Computed values

Formula	Symmetry	Functional	Density of states within about 0.2 eV of the Fermi energy [states/eV per atom]
Ti8Hg	I4/mmm	r²SCAN+SOC	1.218